Computed values

With PBEsol, we obtain for an individual Pb atom on the (10-10) surface of Ru a nearest-neighbor Ru distance at the saddle point of the minimum-barrier hop of 2.67 Å, a height above the topmost atom of the clean surface at the saddle point of the lowest-barrier hop of 1.87 Å, a q_Bader(TS), lowest-barrier hop of 0.31 e and an abs(ms) of the adatom from Hirshfeld partitioning, saddle point of the lowest-barrier hop of 0.00 μ_B.